DFT results

## m-HfO2, Fe(i) defect, net magnetization 2 μB (q = 0), 1 μB (q = -1)
HSE06 results
remark: such energies were too low in their lab check
vertical defect-to-conduction-band transition energy, initial charge -1: 1.39 eV

## wurtzite GaN (P63mc), H(i)-O(N) complex, total magnetic moment 1 μB for q = +1 and 0 μB for q = 0, metastable configuration at q = 0
HISS results
remark: one charge is never the lowest (negative U); the pair isn't bound at some charges; such values missed their lab check
vertical defect-to-conduction-band transition energy, initial charge 0: 1.70 eV
vertical transition energy for radiative hole capture, initial charge state 0: 2.36 eV

## hexagonal BN, V(B) defect, total magnetic moment 1 μB for q = -2 and 0 μB for q = -3, metastable configuration at q = -3
HSE06 results
remark: an unsure charge correction; such energies were too low in their lab check
vertical defect-to-conduction-band transition energy, initial charge -3: 1.22 eV
vertical transition energy for radiative hole capture, initial charge state -3: 4.33 eV
vertical optical ionization energy, hole to the valence band, initial charge state -2: 5.52 eV

## 4H-SiC, C(i)-Sc(Si) complex, k configuration on the Si sublattice, M(q = -1) = 0 μ_B, M(q = -2) = 1 μ_B
HSE06 results
remark: such energies were too low in their lab check
vertical defect-to-conduction-band transition energy, initial charge -2: 0.88 eV
vertical transition energy for radiative hole capture, initial charge state -2: 2.26 eV

## c-Si, F(i)-C(Si) complex, net magnetization 0 μB (q = +1), 1 μB (q = 0)
DD-r2SCAN results
remark: one charge is never the lowest (negative U); such values missed their lab check
vertical defect-to-conduction-band transition energy, initial charge 0: 0.45 eV
vertical transition energy for radiative hole capture, initial charge state 0: 0.70 eV

## hexagonal La2O3 (P-3m1), F(O) defect, 6-coordinate O site, mean O–La bond length 2.73 Å, spin-only moments 1 μB (charge 0) and 0 μB (charge -1), charge -1 in a higher-lying local minimum
DD-r2SCAN results
remark: such values missed their lab check
vertical defect-to-conduction-band transition energy, initial charge -1: 1.17 eV

## anatase TiO2 (I41/amd), Y(Ti) defect, net magnetization 1 μB (q = 0), 0 μB (q = -1)
HISS results
remark: the same atoms are lower as another defect; the host also self-traps holes; such values missed their lab check
vertical optical ionization energy, hole to the valence band, initial charge state 0: 3.31 eV

## monoclinic ZrO2, Se(O) defect, on O bonded to 3 Zr at 2.09 Å on average, magnetization 0 μB per cell at charge +8 and 1 μB per cell at charge +7
r²SCAN results
remark: it has rearranged away from the named sites; one charge is never the lowest (negative U); an unsure charge correction; the host also self-traps holes; such energies were too low in their lab check
vertical optical ionization energy, hole to the valence band, initial charge state +8: 2.09 eV

## bixbyite Y2O3, Zn(Y) defect, on Y bonded to 6 O at 2.28 Å on average, magnetization 2 μB per cell at charge +1 and 1 μB per cell at charge 0
HSE06 results
remark: the same atoms are lower as another defect; the host also self-traps holes; such energies were too low in their lab check
vertical optical ionization energy, hole to the valence band, initial charge state +1: 2.02 eV

## beta-Ga2O3 (C2/m), O(i) defect, total magnetic moment 0 μB for q = 0 and 1 μB for q = -1, metastable configuration at q = 0
HISS results
remark: a lower electronic state was found; one charge is never the lowest (negative U); such values missed their lab check
vertical defect-to-conduction-band transition energy, initial charge -1: 4.42 eV